- SiO2 (amorphous, F coverage 4.1 nm⁻²), etch step (*O)SiF3 + ClF3(g) → *OClF2 + SiF4(g) (ClF3 breaking the last Si-O back bond; once the site has reacted with 1 HF), at the Si atom initially coordinated to three F at 1.56, 1.57 and 1.57 Å and one O at 1.61 Å, breaking the 1.61 Å bond, 1.45 nm² supercell: r²SCAN+rVV10 (remark: one edge is a state of the slab's back; one patch of a glass that a learned potential made; one site of one small amorphous model; the surface is metastable, as it has a lower form) highest occupied eigenvalue of the reacted slab, referenced to the vacuum level, with no gas-phase products present -8.52 eV